Simulation summary

Task: estimate the HSE06 on r²SCAN+rVV10 geometries result for a Pca2_1 Hf₀.₅Zr₀.₅O₂ (001) slab in vacuum (3 cation layers) (c-axis polarization, plane-by-plane Hf/Zr alternation, 1×2 surface supercell, 1 extra O²⁻ on the positive surface and as many missing from the negative surface per 53 Å²) (remark: not checked against measurements; it may have no barrier to the lower form; only metastable; the k-mesh can miss a band edge).
Answer: electron affinity χ of the positively poled surface, referenced to the bulk conduction band minimum 3.59 eV and electron affinity E_vac − E_C (bulk E_C, surface with negative bound polarization charge) 2.76 eV